Simulation summary

La2MnCrO6 [P21/c]; r2SCAN+U; max. atomic moment: 3.26 μB; saturation magnetisation μ_0M_s: 0.00 T; energy advantage of parallel spin alignment over the best alternative arrangement: -17 meV per magnetic atom